First-principles data

crystal  symmetry  method  net spin moment [μ_B/atom]
AgMg₂F₅  Cmcm  r²SCAN  0.00
BiRuO₄  P1̄  r²SCAN  0.00